Simulation summary

a learned potential, harmonic, on a structure that the potential relaxed and DFT didn't run on YRbS2 (R3m, #160) finished: minimum optical mode frequency at Γ from a machine-learning force field (MLFF, imaginary modes negative) = 77 cm-1, highest Γ-point phonon frequency without LO-TO splitting (machine-learning potential) = 281 cm-1, lowest cell-doubling zone-boundary phonon frequency (MLIP, imaginary modes shown as negative) = 43 cm-1, MLIP minimum phonon frequency ω_min (negative if imaginary, otherwise 0) = 0 cm-1, upper limit of the phonon spectrum predicted by an ML potential = 329 cm-1, average phonon frequency from a machine-learning interatomic potential = 171 cm-1